Simulation summary

pristine (111) facet of Au, ordered monolayer of the alcohol C4H10O (R-OH → RO* + ½ H2, R = butyl), Γ = 3.92 molecules nm⁻², 2/cell by optB88-vdW on rev-vdW-DF2 geometries (remark: not checked against measurements; noisy by about 0.05 eV; without the herringbone reconstruction) -> surface work function prior to functionalisation 5.50 eV
decomposition of SiH$_3$Cl* to SiH$_3$* + Cl* over silicon-terminated tetragonal MoSi$_2$(112) with preadsorbed fluorine (16.9 atoms/nm²), A = 1.24 nm² by harmonic transition-state theory on optB88-vdW//rev-vdW-DF2 (remark: the same calculation in rev-vdW-DF2 missed its lab check on clean surfaces' barriers; the surface itself rearranges; the layer rearranges into a higher form than its reference, and a lower one may exist; the layer has a lower arrangement that the search missed; may include a further rebuilding of the surface) -> lg(k$_{rev}$/s⁻¹) at 300 °C, site-normalised, unit coverages -1.4
amorphous In-Ga-Zn oxide (In:Ga:Zn = 2:1:3), O atom (of a hydroxyl; neighbours Zn at 2.00 Å (which has 4 O), Zn at 2.04 Å (4 O), In at 2.46 Å (6 O); H at 0.995 Å; 1.0 Å from the defect) at interstitial H (charge +1; as a hydroxyl; nearest metals Zn at 2.5 Å, Zn at 2.5 Å, Zn at 2.6 Å, In at 2.7 Å and In at 3.2 Å) by LAK with a full core hole on r²SCAN geometries (remark: such values missed their lab check; a learned potential made the glass; includes a lasting rearrangement of the glass) -> E$_{onset}$(with defect) − E$_{onset}$(without defect) for the same atom's O K-edge absorption 2.01 eV, defect-induced shift of the same atom's O K-edge absorption centroid 1.23 eV
AlSb (space group F-43m) doped with 5.4×10²⁰ cm⁻³ C occupying 3.12% of the Sb sublattice, periodically repeated neutral impurity, at the pure host's r2SCAN+rVV10 lattice constants, SOC not included by r2SCAN (remark: not checked against measurements) -> impurity potential seen by holes 0.21 eV from E$_V$ at a crystal momentum transfer of 0.51 Å⁻¹ (rms matrix element × V$_{cell}$) 100 eV Å³
amorphous oxide of Ga and Zn in the atomic ratio 1:1, Ga atom (with a share of the trapped electrons; neighbours O at 1.88, 1.91 and 2.00 Å; nearest metal Zn at 2.38 Å; 1.34 Å from the defect) at an O vacancy with one H 4.0 Å away (charge -1; as H on metal; the missing O was bonded to 2 Ga and 2 Zn; the metals nearest to the vacant site are Ga at 1.3 Å, Zn at 1.8 Å, Zn at 2.1 Å, Zn at 3.2 Å and Zn at 3.4 Å) by r2SCAN (remark: such values missed their lab check; a learned potential made the glass; metals trap two of the electrons) -> ⁷¹Ga C_Q -26.0 MHz, quadrupole asymmetry parameter η 0.55
InAlP2 (P-4m2) with Zn on 12.5% of the In sites (1.4×10²¹ cm⁻³), ordered alloy, periodic array of neutral dopants, at the undoped r2SCAN lattice, no spin-orbit coupling by LAK on r²SCAN geometries (remark: the same calculation in HSE06 missed its lab check) -> optical mass for E ∥ c in the rigid-band model of the undoped crystal at matched hole density 0.758 m0, optical mass m*$_{opt}$ normal to c (undoped host, rigid bands, same hole concentration) 0.720 m0
the reaction CH3CH2I* → CH3CHI* + H* on Ru(0001) precovered with 9.8 O per nm², 1.02 nm² cell by r²SCAN+rVV10//rev-vdW-DF2 (remark: the same calculation in rev-vdW-DF2 missed its lab check on clean surfaces' barriers; the layer rearranges into a higher form than its reference, and a lower one may exist; any barrier to entering the layer is left out) -> apparent activation barrier, referenced to the gas-phase reactant -0.16 eV
dissociation of adsorbed CH$_3$CH(CH$_3$)O into adsorbed CH$_3$CH(CH$_2$)O and H on the Si/Ti-terminated Ti$_5$Si$_3$(0001) surface by r²SCAN+rVV10//rev-vdW-DF2 (remark: the same calculation in rev-vdW-DF2 missed its lab check; run without spin, with rev-vdW-DF2's change with spin added; the program warned about an electronic state; further bonds break past the saddle) -> forward activation barrier from the adsorbed reactant 1.06 eV
MgAl$_2$O$_4$ with an amorphous structure, one He atom, at one cell's bottleneck, in a ring of 3 Al, 1 Mg and 4 O atoms, centred 1.79 Å from the nearest atom of the undisturbed glass, closest contact He to Al 1.87 Å, at the transition state by r²SCAN+rVV10 (remark: a learned potential made the glass) -> highest harmonic eigenfrequency of the guest with the glass immobilised 830 cm-1, harmonic wavenumber ν̃ of the 2nd highest guest mode in a rigid glass matrix 690 cm-1
calcium oxide (Fm-3m, #225), pure shear stress on the (111) plane in the [11-2] direction by r2SCAN (remark: past the first instability in r2SCAN) -> frequency of the softest non-translational phonon mode in a small supercell under 21% shear strain (negative values denote imaginary modes) -2.65 THz, frequency of the softest non-translational phonon mode in a small supercell under 35% shear strain (negative values denote imaginary modes) -7.46 THz
O vacancy with added H near the amorphous ZrO$_2$/amorphous SiO$_2$ interface, a-ZrO$_2$ side of interface 1, d = 0.3 Å by r2SCAN (remark: one site in one model; a lower structure may be missing; binding against interstitial H probably comes from the glass's unlike sites, not an attraction; not checked against measurements) -> H binding energy relative to interstitial H 4.0 Å into a-SiO$_2$, positive if bound, E$_F$ at midgap of a-ZrO$_2$ 1.01 eV
amorphous Ga-Zn oxide (Ga:Zn = 1:5), Ga atom (neighbours O at 1.84, 1.86 and 1.87 Å; H at 1.62 Å; nearest metal Zn at 3.04 Å; 1.62 Å from the defect) at an O vacancy holding one H (charge -1; as H on metal; the missing O was bonded to 2 Ga and 1 Zn; nearest metals Ga at 1.6 Å, Zn at 2.0 Å, Ga at 2.9 Å, Zn at 3.0 Å and Zn at 3.3 Å) by r²SCAN ΔSCF (remark: not checked against measurements; a learned potential made the glass; metals trap two of the electrons, and in HSE06 such forms are almost never as stable as charge +1; without the cell's charged background, about 0.2 eV higher per unit of positive charge) -> XPS chemical shift ΔE$_b$ of the Ga 2p level relative to its mean in the defect-free film 0.48 eV
germanium, vanadium at an interstitial site, at the measured lattice, charge +1, spin 2, about Td symmetry, nucleus: Ge with 4 Ge at 2.45 to 2.51 Å and 1 V at 2.85 Å, 2.85 Å from the atom with the most spin, mean of 6 alike by HSE06 (remark: a mean over unlike nuclei or directions) -> Voronoi spin population of the atom 0.064 electrons, p contribution to the site's PAW-sphere spin magnetisation 0.018 electrons, d-orbital spin population in the atom's PAW sphere 0.004 electrons
m-hafnium oxide, complex of fluorine replacing oxygen and scandium replacing hafnium (F$_{\mathrm{O}}$–Sc$_{\mathrm{Hf}}$), charge +1, spin 1/2, on the O site with 3 Hf at a mean 2.08 Å, about C1 symmetry, nucleus: O with 3 Hf at 2.04 to 2.15 Å, 2.71 Å from the atom with the most spin by DD-PBE0 on HSE06 geometries -> isotropic part of the ¹⁷O hyperfine tensor -8.04 MHz, axial component of the ¹⁷O hyperfine tensor, (A∥ − A$_{iso}$)/2 -9.88 MHz, ¹⁷O quadrupole coupling constant 0.88 MHz, Voronoi spin population of the atom 0.057 electrons
H-covered Si(111) with one H adsorbed on each first-layer Si atom, recoil ejection of H from the surface, initial kinetic energy 4.932 eV on the highest H atom (1 H-Si bond to the surface), velocity 50° from the outward normal at a random open azimuth, 1.15 nm² cell, 0 K, one trajectory by r²SCAN molecular dynamics -> potential energy gained by the system at time 3.13 fs 1.63 eV, potential energy gained by the system at time 8.26 fs 3.18 eV, potential energy gained by the system at time 16.69 fs 3.45 eV, potential energy gained by the system at time 27.03 fs 3.51 eV, potential energy gained by the system at time 38.65 fs 3.52 eV, potential energy gained by the system at time 50.87 fs 3.52 eV
α-AlF3(01-12) at its fivefold site, reaction Al* + F* + Hdmae(g) → Al(dmae)* + HF(g) (dmae = 2-dimethylaminoethoxide) at a top Al atom (originally bonded to 5 F), 1.92 nm² cell by HSE06-D3(BJ)//r²SCAN+rVV10 (remark: not checked against measurements) -> reaction energy of the ligand's uptake -0.88 eV
cubic BN (F-43m) with Si on 3.12% of the N sites (2.7×10²¹ cm⁻³), periodic array of neutral dopants, at the undoped r2SCAN lattice, site symmetry 3m, no spin-orbit coupling by TASK on r²SCAN geometries (remark: not checked against measurements; another form is close in energy, and other methods may prefer it) -> computed centre of gravity of the lowest minority-spin impurity band in the gap above the valence-band edge 2.03 eV, computed minimum energy of the lowest spin-minority impurity band in the band gap, measured from the valence band maximum 1.77 eV, computed E$_{top}$ − E$_{VBM}$ of the lowest minority-spin in-gap impurity band 2.31 eV, filling of the lowest minority-spin impurity-derived band between the VBM and CBM 100 %, percentage of the lowest minority-spin impurity band in the gap residing on Si 27 %, weight of the lowest minority-spin in-gap impurity band on the atoms neighboring Si 32 %
calcium fluoride (Fm-3m, #225), complex of sodium replacing calcium and yttrium replacing calcium (Na$_{\mathrm{Ca}}$–Y$_{\mathrm{Ca}}$), global-minimum configuration found for each charge state by r2SCAN (remark: one charge would lose its carrier to a band; not checked against measurements) -> (0/+) thermodynamic transition level above the valence band edge -0.11 eV, dε(+1/0)/dP, referenced to the VBM -7 meV/GPa, pressure coefficient of the energy separation from the (+1/0) level up to the CBM 74 meV/GPa
a-InGaZnO (In:Ga:Zn = 2:1:2), O atom (bonded to 2 In, 1 Ga and 1 Zn; 3.22 Å from the defect) at an O vacancy with one H 2.2 Å away (charge -1; as H on metal; the missing O was bonded to 3 In and 1 Ga; the metals nearest to the vacant site are Ga at 1.6 Å, In at 2.2 Å, In at 2.5 Å, In at 2.5 Å and Ga at 3.4 Å) by HSE06 on r²SCAN geometries (remark: such values missed their lab check; a learned potential made the glass; it may ionize in a larger cell; metals trap two of the electrons, and in HSE06 such forms are almost never as stable as charge +1) -> ¹⁷O quadrupole coupling C_Q (eQV_zz/h) 3.15 MHz
α-quartz GeO2 (P3121), interstitial Be, in the lowest form on its migration path by r2SCAN (remark: not checked against measurements) -> defect relaxation volume in charge state +2 at E$_F$ = E$_{VBM}$ -2.2 Å^3, relaxation volume in charge state +2 with the Fermi level at the conduction band minimum 11.1 Å^3
CuI (F-43m), in shear on (111) along [1-10], other stresses relaxed by r2SCAN -> τ$_{true}$ at shear strain γ = 1.4% 0.17 GPa, τ$_{true}$ at shear strain γ = 3.5% 0.40 GPa, τ$_{true}$ at shear strain γ = 7% 0.79 GPa, τ$_{true}$ at shear strain γ = 10.5% 1.16 GPa, τ$_{true}$ at shear strain γ = 14% 1.50 GPa, τ$_{true}$ at shear strain γ = 17.5% 1.80 GPa
gaseous SnF2I, name: difluoroiodotin by G0W0@ωB97X-D3(BJ)//ωB97X-D3(BJ) (remark: not checked against measurements) -> binding energy of occupied level 1, counted from the highest, with levels of like energy grouped 10.0 eV, binding energy of occupied level 2, counted from the highest, with levels of like energy grouped 10.8 eV, binding energy of occupied level 3, counted from the highest, with levels of like energy grouped 11.0 eV, binding energy of occupied level 4, counted from the highest, with levels of like energy grouped 12.6 eV, binding energy of occupied level 5, counted from the highest, with levels of like energy grouped 13.4 eV, binding energy of occupied level 6, counted from the highest, with levels of like energy grouped 14.2 eV
a-InGaZnO (In:Ga:Zn = 2:3:1), O atom (bonded to 1 In and 2 Ga at 1.86 to 2.23 Å), defect-free, melt-quenched sample 6 by HSE06 on r²SCAN geometries (remark: such values missed their lab check; a learned potential made the glass) -> ¹⁷O quadrupole coupling C_Q (eQV_zz/h) 5.43 MHz
180° domain wall on (010) in polar orthorhombic (Pca21) Hf$_{0.821}$Y$_{0.089}$Nb$_{0.089}$O$_2$, tetragonal component switched, polar layers matched across the boundary, locally orthorhombic Pbca, one sample of random alloy disorder on 168 sites by HSE06 on r²SCAN+rVV10 geometries (remark: not checked against measurements) -> domain wall formation energy (DWE) -19 mJ/m²
transition state for conversion of Si(OCH$_3$)$_4$ and HI into SiI(OCH$_3$)$_3$ and CH$_3$OH by homogeneous vapor-phase protonolysis, singlet-state reaction by ωB97X-D3(BJ) -> modulus of the imaginary frequency ω‡ 71 cm-1, q$_{Hirshfeld}$ (first reactant fragment) 0.12 e
a-InGaZnO (In:Ga:Zn = 3:2:1), O atom (bonded to 2 In and 2 Zn; 2.62 Å from the defect) at an O vacancy holding one H (charge -1; as H on metal; the missing O was bonded to 1 In, 2 Ga and 1 Zn; nearest metals Ga at 1.8 Å, In at 1.9 Å, Ga at 2.3 Å, Zn at 2.3 Å and Ga at 3.5 Å) by LAK on r²SCAN geometries (remark: such values missed their lab check; a learned potential made the glass; metals trap two of the electrons, and in HSE06 such forms are almost never as stable as charge +1) -> ¹⁷O quadrupole coupling C_Q (eQV_zz/h) 2.51 MHz
gaseous BMeI2, name: diiodo(methyl)borane by G0W0@ωB97X-D3(BJ)//ωB97X-D3(BJ) -> binding energy of occupied level 1, counted from the highest, with levels of like energy grouped 9.5 eV, binding energy of occupied level 2, counted from the highest, with levels of like energy grouped 9.9 eV, binding energy of occupied level 3, counted from the highest, with levels of like energy grouped 10.1 eV, binding energy of occupied level 4, counted from the highest, with levels of like energy grouped 10.8 eV, binding energy of occupied level 5, counted from the highest, with levels of like energy grouped 11.7 eV, binding energy of occupied level 6, counted from the highest, with levels of like energy grouped 12.9 eV
tetragonal ZrO$_2$:Ba,Nb (P42/nmc, 6.25% Ba and 12.5% Nb relative to all cations), zero pressure, one Zr$_{26}$Nb$_4$Ba$_2$O$_{64}$ SQS by HSE06 (remark: the same calculation in r2SCAN+rVV10 missed its lab check; the tetragonal cell is distorted, and is tetragonal only on average; the cell is held, and may deform if free) -> mean static relative permittivity at constant strain 29.9, lowest principal static dielectric constant at constant strain 18.2, intermediate principal static κ at fixed strain 26.5, largest principal static ε$_r$ at constant strain 44.9
CaNiIn4 (Cmcm), (111) top surface, current along [10-1], single crystal with fully diffuse surfaces by r²SCAN + a Boltzmann size-effect model (remark: not checked against measurements; its bulk resistivity comes from a calculation that missed its lab check) -> thin-film resistivity at 295 K and 5 nm thickness 30.8 μΩ cm, thin-film resistivity at 295 K and 10 nm thickness 22.4 μΩ cm, thin-film resistivity at 295 K and 20 nm thickness 17.9 μΩ cm
germanium dangling bond with two Si back-bonds and one Ge back-bond near the SiO$_2$/Si$_{0.25}$Ge$_{0.75}$(001) interface, Si$_{0.25}$Ge$_{0.75}$ relaxed, 0.9 Å into the Si0.25Ge0.75 from interface 1, total charge 0, reaction: Ge-H → H in one of that atom's back bonds by HISS (remark: one path at one site in one model; the products have a lower arrangement; the same calculation in HSE06 missed its lab check) -> E$_{TS}$ − E$_{FS}$ 0.25 eV, total-energy change from initial to final state 1.55 eV
a-Al$_2$O$_3$ on a-In$_3$GaZn$_2$O$_8$, O atom (bonded to 3 Al at 1.77 to 1.97 Å; 2.8 Å from the defect's centre; 2.6 Å into the amorphous Al2O3 from the interface) at an O vacancy (charge 0; 4.2 Å into the amorphous Al2O3 from the interface) in a stack by PBEsol ΔSCF on HSE06 geometries (remark: atoms' shifts narrowly missed their lab check; one small model of the interface) -> O 1s core-electron binding energy shift (ΔCEBE), zeroed at the interior average of the amorphous Al$_2$O$_3$ film without the defect 0.05 eV, O 1s ΔBE (initial-state part, ref. mean BE inside a-Al$_2$O$_3$ without the defect) 0.36 eV, total minus initial-state O 1s BE shift, both measured from the mean line inside the amorphous Al$_2$O$_3$ with the defect absent -0.31 eV
cubic boron nitride, titanium at an interstitial site (Ti$_{\mathrm{i}}$), neutral defects at 1e20 cm⁻³ by HSE06 (partly with r²SCAN force constants) + T-matrix and Boltzmann transport (remark: the same calculation in r2SCAN missed its lab check; from a small supercell, whose images affect the defect strongly) -> defect contribution to the mean phonon scattering rate at 3 THz 0.74 ns⁻¹, defect contribution to the mean phonon scattering rate at 4 THz 2.7 ns⁻¹, defect contribution to the mean phonon scattering rate at 6 THz 24 ns⁻¹, defect contribution to the mean phonon scattering rate at 8 THz 300 ns⁻¹, defect contribution to the mean phonon scattering rate at 12 THz 200 ns⁻¹, defect contribution to the mean phonon scattering rate at 16 THz 240 ns⁻¹